Task: estimate the harmonic transition-state theory on rev-vdW-DF2 result for the reaction CH3CH2OH* → CH3CHOH* + H* on Rh(111) precovered with 1.3 hfac per nm² (1.57 nm² cell, hfac: hexafluoroacetylacetonate) (remark: this method missed its lab check on clean surfaces' barriers; any barrier to entering the layer is left out).
Answer: log10 of the reactive sticking probability at 300 °C, assuming no blocking by the layer -0.3

Task: estimate the ωB97M-V/SMD//B3LYP-D4 result for the aqueous cleavage of the Si-Si bond of Si(OH)F-Si on an edge of a ten-atom cage cut from silicon and capped with H, as on a (100) face (a cluster model of silicon) by water (helped by NH3) (3 further explicit waters, etchant at 1 mol/L, associative path) (remark: this method missed its lab check).
Answer: overall free-energy barrier ΔG‡ (25 °C, largest climb from the reactants or any earlier minimum) 42.5 kJ mol⁻¹, log10(k_Eyring/s⁻¹) per bond at 25 °C with 1 mol/L etchant 5.3 and decimal logarithm of the second-order Eyring rate coefficient per bond in dm³ mol⁻¹ s⁻¹ at 25 °C and infinite dilution 5.3

Q: What does r2SCAN give for a Zn atom (bonded to 4 O; 2.35 Å from the defect) at interstitial H (charge +1; as a hydroxyl; nearest metals Zn at 2.3 Å, Zn at 2.5 Å, In at 2.6 Å, In at 2.9 Å and Zn at 2.9 Å) in amorphous InZnO_x (In/Zn = 1/3) (remark: such values missed their lab check; a learned potential made the glass; includes a lasting rearrangement of the glass)?
A: The ⁶⁷Zn quadrupole coupling constant (C_Q) is 25.5 MHz and the ηQ is 0.42.

Q: What does HSE06 ΔSCF on r²SCAN+rVV10 geometries give for a C atom (in a molecule with no bond to the surface; bonded to 2 H, O and C) of intact adsorbed SiMe3(OEt) on Si(100)-(2×1), with one OH and one H on each dimer, and every OH on the same side of the row (coverage 0.85 per nm²) (remark: not checked against measurements; the surface is metastable, as it has a lower form)?
A: The core-level C 1s binding-energy shift (relative to C bonded to 2 H, O and C in gaseous SiMe3(OEt)) is -0.23 eV.

Task: estimate the DD-r²SCAN result for Si on Zr's site next to Y on Zr's site in monoclinic ZrO2 [P21/c] (in its lowest form at each charge) (remark: not checked against measurements).
Answer: lowest principal value of the elastic dipole tensor for q = -1, EF = E_VBM (positive = expansive) 5.2 eV, elastic dipole P_mid (intermediate eigenvalue, positive for outward expansion of the crystal), charge -1, EF = VBM 11.3 eV and elastic dipole tensor, max. principal value (q = -1, EF at VBM, > 0 for expansion) 20.2 eV

Q: What does harmonic transition-state theory on rev-vdW-DF2 give for *HCHO → *HCO + *H on CH2CHCHCH2*-precovered Ru(0001), 2.0 CH2CHCHCH2* nm⁻² (1.02 nm² surface supercell) (remark: this method missed its lab check on clean surfaces' barriers; any barrier to entering the layer is left out)?
A: The log10 of the reactive sticking probability at 300 °C, assuming no blocking by the layer is 0.0.

Q: What does r2SCAN give for an In atom (bonded to 5 O; 2.72 Å from the defect) at an O vacancy holding two H (charge +2; as one H on metal and a hydroxyl; the missing O was bonded to 1 Ga and 3 Zn; nearest metals Zn at 1.9 Å, Zn at 2.0 Å, Zn at 2.3 Å, Ga at 3.1 Å and Zn at 3.4 Å) in a-InGaZnO (In:Ga:Zn = 2:1:3) (remark: not checked against measurements; a learned potential made the glass; without the cell's charged background, about 0.2 eV higher per unit of positive charge; with the core hole its sign may differ)?
A: The initial-state contribution to the In 1s binding energy shift from the average over In atoms in the defect-free film is 0.36 eV and the initial-state In 1s core-level binding energy shift relative to the same atom in the defect-free structure is 0.11 eV.

Task: estimate the rev-vdW-DF2 result for SiCl4* on Si-terminated IrSi(011) (b < a < c) at a preadsorbed Si coverage of 7.6 nm⁻² (1.57 nm² surface supercell) (remark: this method missed its lab check on clean surfaces).
Answer: adsorption energy E_ads (negative = bound) -0.42 eV and adsorption energy penalty vs. the clean surface (positive = weaker binding) 0.01 eV

Task: estimate the r2SCAN result for an O atom (bonded to 3 Ga at 1.88 to 2.01 Å) in amorphous Ga-Zn oxide (Ga:Zn = 5:1) (defect-free, quenched sample 4) (remark: such values missed their lab check; a learned potential made the glass).
Answer: ¹⁷O quadrupole coupling constant (C_Q) 5.88 MHz and ηQ 0.36

Task: estimate the HSE06 result for La-for-Si substitution near the Si4O5N2/Si(001) interface (1.5 Å deep in the a-Si4O5N2 layer measured from interface 2, bonded to 1 N and 3 O) (remark: one site in one model; this method missed its lab check).
Answer: energy of the 0/-1 charge transition level above the valence-band maximum of silicon 0.48 eV, separation of the Si conduction-band bottom from the 0/-1 charge-state transition level, E_CBM − ε 0.65 eV, ε(0/-1) − E_VBM, a-Si4O5N2 2.73 eV and energy from the 0/-1 transition level up to the amorphous Si4O5N2 CBM 3.27 eV

Q: What does LDA give for a perovskite SrHfO3 supercell of 8 formula units with 1 Sr replaced by Bi and another 1 by Na (0 K clamped monodomain response, lowest-energy atomic arrangement found, zero-stress geometry in Pm, axes apc ≤ bpc ≤ cpc) (remark: not checked against measurements; functionals give different space groups; the cell is polar, so this may be a frozen ferroelectric's response)?
A: The large-signal permittivity along c over ±1 MV/cm is 66.1, the field-induced polarization at 1 MV/cm along the c axis is 5.76 μC cm⁻² and the dielectric energy density at an applied field of 1 MV/cm in the c direction is 3.06 J/cm³.

Q: What does r²SCAN+rVV10//rev-vdW-DF2 give for the cleavage of HCOOH* into CHOH* and O* on the (111) face of iridium predosed with 2.5 Me-amd per square nanometre (1.61 nm² cell, Me-amd: N,N'-dimethylacetamidinate) (remark: the same calculation in rev-vdW-DF2 missed its lab check on clean surfaces' barriers)?
A: The barrier height from the adsorbed reactant to the transition state is 0.85 eV and the reverse barrier referenced to the products adsorbed separately is 0.56 eV.

Task: estimate the r²SCAN+rVV10 result for the band of the O-H stretch of weakly hydrogen-bonded OH bonded to Si (the 3rd highest in wavenumber of 3 such; one mode per cell) at the reacting site after the step O-H* + HfI4 → O-HfI3* + HI on hydroxylated α-cristobalite SiO2(101) (single silanols, 4.9 OH/nm²) (1.6 nm² supercell) (remark: such values missed their lab check in r2SCAN+rVV10; the product may have lower forms).
Answer: harmonic wavenumber 3616 1/cm and harmonic frequency with H replaced by D 2634 1/cm

Task: estimate the r²SCAN-D4//ωB97X-D3(BJ) result for the gas-phase proton-transfer reaction Ti(CH3O)F3 + CH3OH → Ti(CH3O)2F2 + HF (remark: the same calculation in ωB97M-V missed its lab check on activation energies; the saddle lies below the separated products).
Answer: H(TS) − H(separated reactants) at 298 K on the singlet (S = 0) surface 7.2 kJ mol⁻¹

Q: What does rev-vdW-DF2 give for MoO2(acac)2 adsorbed on Mo(321) precovered with 5.4 CO per nm² (1.67 nm² cell, acac: acetylacetonate) (remark: this method missed its lab check on clean surfaces)?
A: The adsorption energy E_ads (negative = bound) is -4.95 eV.

Task: estimate the RPBE result for the point defect Pd_Fe in bcc elemental iron [Im-3m] (remark: this method missed its lab check).
Answer: trace of the relaxation volume tensor 9.4 Å³, slope of the defect formation energy versus biaxial strain in the (110) plane (tensile positive) -115 meV/% and formation energy change per unit tensile strain under [100] uniaxial stress -31 meV/%

Task: estimate the r²SCAN on HSE06 geometries result for Mg on Ga's site next to P on N's site in wurtzite GaN [P63mc] (charge 0, spin 1/2, about C3v symmetry, nucleus: Ga with 4 N at 1.93 to 1.98 Å, 4.92 Å from the atom with the most spin, mean of 3 alike) (remark: rough, as it's sensitive to the k-mesh; the isotropic part lacks core polarization; in a test radical the isotropic part was over 25% off the all-electron value).
Answer: isotropic hyperfine parameter a(⁶⁹Ga) -8.11 MHz and axial hyperfine coupling constant b of ⁶⁹Ga (with A∥ = a + 2b) 3.20 MHz

Task: estimate the ωB97M-V/C-PCM//B3LYP-D4 result for HF2⁻-mediated Si–O bond scission in the SiO2 model cluster SiF3-OSi(OH)3 in water (extra explicit waters: 4, etchant: 1 M, mechanism: associative) (remark: this method missed its lab check).
Answer: ΔG(separated reactants → reactant complex) at 25 °C 0.2 kJ mol⁻¹, G(first intermediate, adduct) − G(separated reactants) at 25 °C -33.0 kJ mol⁻¹, G(TS2) − G(separated reactants) for the Si–F bond-forming and H-transfer step at 25 °C -7.9 kJ mol⁻¹, free energy of intermediate 2 (an adduct) with respect to the isolated reactants at 25 °C -24.6 kJ mol⁻¹, Gibbs energy ΔG at 25 °C of the third intermediate (an adduct) referenced to infinitely separated reactants -49.6 kJ mol⁻¹ and ΔG_TS4 relative to the sum of the isolated reactants (Si-O scission, T = 25 °C) -31.1 kJ mol⁻¹

Task: estimate the HSE06 result for interstitial H in amorphous In-Ga oxide (In:Ga = 3:1) (mean over 20 sites with 2 In around the site, Fermi level at the conduction band minimum, against ½H2) (remark: a learned potential made the glass; not checked against measurements; some of its traps are shallow in r2SCAN, and may ionise in a larger cell).
Answer: defect formation energy for q = -1, with only the hydride counted at q = -1 1.51 eV

Q: What does r²SCAN-D4 on a saddle from the learned potential OrbMol-v2 give for the abstraction Sn(CH3)4(g) + Br(g) → Sn(CH2)(CH3)3(g) + HBr(g) (remark: not checked against measurements; DFT didn't confirm this saddle)?
A: The doublet transition-state energy without ZPE, relative to the free reactants is 7.9 kJ mol⁻¹.

Task: estimate the PBEsol ΔSCF on r²SCAN+rVV10 geometries result for a C atom (bonded to 2 H, O and C) of intact adsorbed EtOH on AlN(0001), with three F for every four top Al atoms (coverage 1.00 per nm²) (remark: not checked against measurements; the slab has an unscreened polarization field; a bond of the surface opens).
Answer: C 1s BE shift vs. the C bonded to C, O and 2 H in ethanol vapour 0.21 eV

Task: estimate the HSE06 on r²SCAN+rVV10 geometries result for polar Pca2₁ HfO2 containing Sc on 6.25% of cation sites together with compensating O-site vacancies on 1.56% of O sites ((111) film with εxx = εyy = +1% in the film plane, one Hf30Sc2O63 SQS supercell, homogeneous reversal, former spacer layers carrying the polarization afterwards and former polar layers acting as spacers) (remark: not checked against measurements; may be too low, as this method's own top may lie elsewhere; another path to the same state is lower).
Answer: energy barrier to polarisation reversal, ΔEb 62.4 meV per formula unit

Task: estimate the harmonic transition-state theory on rev-vdW-DF2 result for the dissociative step Si2H6* → 2 SiH3* on the Si-terminated NiSi2(111) slab precovered to 15.6 Ni nm⁻² (1.15 nm² surface supercell) (remark: this method missed its lab check on clean surfaces' barriers; the surface itself rearranges).
Answer: log10 of the site-normalized backward rate constant in s⁻¹ at unit coverages, 300 °C 1.9 and reactive sticking coefficient at 300 °C (log10) 0.0

Task: estimate the r2SCAN result for the point defect Er_Ti in lead zirconate titanate 50/50 [R3m] (remark: this charge state isn't settled).
Answer: distance between Er and its nearest neighbor O in the 0 charge state 2.15 angstrom, displacement of Er from the lattice site in charge state 0 0.04 angstrom, distance between Er and its nearest neighbor O in the -1 charge state 2.12 angstrom and displacement of Er from the lattice site in charge state -1 0.02 angstrom

Q: What does binary-encounter-Bethe (BEB) theory on G0W0 levels//ωB97X-D3(BJ) give for gaseous Si(iPr)Cl2 (name: dichloro(isopropyl)silicon) (remark: this method missed its lab check)?
A: The maximum total EI cross section is 18.9 Å².

Task: estimate the r²SCAN+rVV10 result for a bilayer of GaSe-type GaInS2 (S-In-Ga-S from the bottom) on SnS2 sliding from AbC AccA to AbC BaaB stacking (sites lettered from the bottom, anions in capitals, strained to a common lattice) (remark: not checked against measurements).
Answer: interlayer binding energy (in AbC AccA stacking) 15.41 meV/Å², sliding barrier per unit cell out of AbC AccA stacking 17.70 meV per unit cell, ΔE_slide/A out of AbC AccA stacking 1.507 meV/Å² and activation energy for interlayer sliding from AbC BaaB stacking 11.39 meV per unit cell

Task: estimate the r2SCAN result for an O atom (bonded to 2 In and 1 Ga; 3.84 Å from the defect) at interstitial H (charge +1; as a hydroxyl; nearest metals Ga at 2.3 Å, In at 2.6 Å, In at 2.6 Å, Ga at 2.7 Å and Ga at 2.7 Å) in amorphous InGaO_x (In/Ga = 1/2) (remark: such values missed their lab check; a learned potential made the glass).
Answer: ¹⁷O quadrupole coupling constant (C_Q) 4.33 MHz and ηQ 0.21

Q: What does B3LYP-D4/C-PCM with 12 explicit outer waters give for Bi(NO3)(OH)(H2O)5⁺ (aq) (pentagonal bipyramidal, singlet, ligand bound by 1 O; ligand, in any protonation state: nitrate) (remark: a species may have a lower form)?
A: The ⟨r(Bi–O_lig)⟩ is 2.864 angstrom, the average Bi–O distance to the hydroxo ligands is 2.163 angstrom, the d_avg(Bi–OH₂) is 2.526 angstrom, the number of H-bonds donated to outer-shell waters is 9 and the number of H-bonds accepted by the solute from the outer waters is 6.

Task: estimate the RPBE//rev-vdW-DF2 result for CH4 on Ni/Si-terminated NiSi(111) with 5.2 preadsorbed CH3 per nm² (1.16 nm² surface supercell) (remark: the same calculation in rev-vdW-DF2 missed its lab check on clean surfaces).
Answer: adsorption energy E_ads (negative = bound) 0.08 eV and adsorption energy penalty vs. the clean surface (positive = weaker binding) 0.02 eV

Task: estimate the HSE06 on r²SCAN geometries result for an In atom (neighbours O at 2.07, 2.12, 2.17, 2.18 and 2.20 Å; nearest metal In at 3.29 Å; 6.44 Å from the defect) at an O vacancy holding one H (charge 0; as H on metal; the missing O was bonded to 2 In and 1 Zn; nearest metals In at 2.0 Å, Zn at 2.1 Å, In at 2.6 Å, Ga at 3.2 Å and Ga at 3.3 Å) in amorphous InGaZnO4 cooled from the melt at 270 K/ps (remark: a learned potential made the glass; it may ionize in a larger cell; this form is never the stable one in HSE06).
Answer: s-orbital spin population in the atom's PAW sphere 0.009 electrons, p-orbital spin population in the atom's PAW sphere 0.003 electrons and l = 2 spin population in the atom's PAW augmentation sphere 0.000 electrons

Task: estimate the ωB97M-V/SMD//B3LYP-D4 with no outer waters result for the aqueous species Ga(C10H12N2O8)(OH)²⁻ (distorted octahedral, singlet, ligand bound by 2 amine N and 3 carboxyl O; ligand, in any protonation state: ethylenediaminetetraacetate).
Answer: Ga partial atomic charge (IAO) 1.19 e, intrinsic atomic orbital charge on the ethylenediaminetetraacetate ligand -2.62 e, OH ligand charge (IAO) -0.57 e and intrinsic atomic orbital (IAO) charge of the most positive hydrogen 0.378 e

Q: What does transition-state theory on RPBE with r²SCAN+rVV10's prefactor give for a single Zr adatom on Au(111) (remark: the same calculation in r2SCAN+rVV10 missed its lab check on barriers; the adatom is metastable, as it's lower once it enters or rearranges the surface; the prefactor is assumed, and may be tenfold off; only a scale, as the barrier is under 3 kT)?
A: The exchange rate per path with a surface atom at 100 °C is 3.5e+11 s⁻¹, the exchange rate per path with a surface atom at 250 °C is 7.1e+11 s⁻¹ and the exchange rate per path with a surface atom at 400 °C is 1e+12 s⁻¹.